Within r²SCAN, substitutional P on the Si site (site 3 of 3) in GeSi3 [P-6m2] (1.85% P substitution) is found to have a calculated widest gap near the Fermi level of 0.457 eV and a calculated gap between filled and empty levels of 0.000 eV.

Substitutional Ge on the Al site in wurtzite aluminium arsenide [P6_3mc] (sublattice concentration 1/24) was studied in r2SCAN0, where its calculated widest gap near the Fermi level equals 1.458 eV, its calculated gap between filled and empty levels equals 1.067 eV and its largest spin moment on one atom equals 0.122 μB. When undoped AlAs (cubic, F-43m) is measured, the band gap is 2.16 eV (indirect).